a regular Si-O bond near the interface of HfSiO4 on Si(001), 0.1 Å into the Si from interface 1, the upper (001) face of Si against HfSiO4, total charge 0, reaction: Si-O + HF → Si-F + H-O; HISS + transition-state theory with a kT/h prefactor (remark: one path at one site in one model; an end point may not be fully relaxed; more than one step, with one saddle converged; not checked against measurements); log10 of the ZPE-corrected forward rate constant in s⁻¹ at 125 °C: -9.5; log10 of the ZPE-corrected forward rate constant in s⁻¹ at 400 °C: -0.1
a Ge dangling bond (backed by two Si and one Ge) near the interface of SiO2 on relaxed Si0.5Ge0.5(001), 1.4 Å into the Si0.5Ge0.5 from interface 1, total charge +1, reaction: Ge-H + H in a bond of the channel → bare Ge + H2; r²SCAN + transition-state theory with a kT/h prefactor (remark: one path at one site in one model; the same calculation in HSE06 missed its lab check); log10 of the ZPE-corrected forward rate constant in s⁻¹ at 125 °C: 4.6; log10 of the ZPE-corrected forward rate constant in s⁻¹ at 400 °C: 8.3; log10 of the ZPE-corrected reverse rate constant in s⁻¹ at 125 °C: 2.9; log10 of the ZPE-corrected reverse rate constant in s⁻¹ at 400 °C: 7.2